Calculations on H_{i}-N_{As} in cubic gallium(III) arsenide (q = 0, S = 1/2, approximately C_3v symmetry) with HSE06 hybrid DFT yield a total spin-up minus spin-down population of the As atoms of 0.26 electrons, a total spin-up minus spin-down population of the Ga atoms of 0.47 electrons, a total spin-up minus spin-down population of the H atoms of 0.20 electrons and a total spin-up minus spin-down population of the N atoms of 0.07 electrons.